DFT results

Crystal & Symmetry & Functional & Result \\
\hline
Pa3Ge7Si2 & P4/mmm & r2SCAN meta-GGA & volume 19 Å³ per atom \\
Nb2RuPdSn2 & I-42d & DFT (PBE) & volume 20 Å³ per atom \\
CsV2Se2F & P4/mmm & r2SCAN meta-GGA & largest atomic moment 2.08 μB; magnetisation 0.00 T; lead of parallel spins over the best other order -325 meV per magnetic atom \\
Tm3Cu4Ge4 & Immm & DFT (PBE) & density 9.17 g/cm³; energy above competing phases -37 meV/atom; states at Fermi level 0.21 per eV per atom \\